| formula | symmetry | case | functional | remark | result |
|---|---|---|---|---|---|
| V3Cr5 | P4/mmm, no. 123 | - | PBEsol | - | lowest zone-centre optic mode frequency (negative when imaginary) 86.03 1/cm |
| Ba2Mg6Ga3 | P31m | Sn substituting for Ga, 1 in 9 | PBEsol | - | DOS near EF (about ±0.4 eV) 0.653 states/eV per atom |
| Ti3CrCN3 | R3m | neutral N-on-C antisite, 32-atom cell | PBEsol+DMFT | - | largest persistent d-electron local moment in the paramagnet 1.990 μB; maximum equal-time d-shell moment 2.491 μB |
| KBiSe2 | R3m, no. 160 | (11-20) surface, d_slab = 4.2 Å | PBEsol+D3(BJ) | - | ionization energy 4.48 eV |
| Ba3SrTa2O9 | P-3m1 | C substituting for O (6-fold site), 3.7% C | r2SCAN | doubtful: differences from other cells or methods may come from unequal k-meshes, smearings or other settings | largest atomic spin magnetic moment 1.200 μB |
| CaF2-type CoSi2 | - | - | PBEsol+DMFT | - | largest persistent d-electron local moment in the paramagnet 0.000 μB; maximum equal-time d-shell moment 1.273 μB |
| Co2PtNi3Al6 | - | (100) surface slab, thickness ≈ 12 Å, indexed as {102} in the underlying tetragonal cell, Ir substituted for the outermost Co | HSE12 | doubtful | work function Φ 4.95 eV |
| Sc6ReO12 | R-3 | (10-11) surface, 11.7 Å film | HISS | - | calculated Eg 2.70 eV |
| Ba2Au4Ga3Sn | P-4m2, no. 115 | neutral gold vacancy (site 3 of 3), relative to the pure elements, supercell of 30 atoms | LDA | doubtful: it includes the strain energy of another functional's geometry | defect formation energy 1.63 eV |
| InTeS2 | R-3m | - | r2SCAN | - | volume per atom 25.6 Å³ per atom |
| Sn2GePb | C2/m, no. 12 | - | PBEsol | - | calculated Eg 0.00 eV |
| TiNbNi2Zn2 | P-3m1, no. 164 | - | HSE06 | doubtful: it includes the strain energy of another functional's geometry | E_f -0.25 eV/atom |
| chalcopyrite MgGeAs2 | - | substitutional copper impurity at the magnesium site, substituted fraction x = 1/8 | LDA | doubtful: it includes the strain energy of another functional's geometry | substitutional energy 1.65 eV |
| CrIr3 | Pm-3m, no. 221 | (111) surface, d_slab = 6.5 Å | HISS | doubtful | electron spin polarization in an energy window around EF 23.96 % |
| MgCu2Zn4 | R-3m, no. 166 | (0001) surface, d_slab = 6.2 Å | mBEEF | - | work function Φ 4.28 eV |
| Zr3Ti4N7 | R-3m | - | r2SCAN | - | E_f -1.90 eV/atom |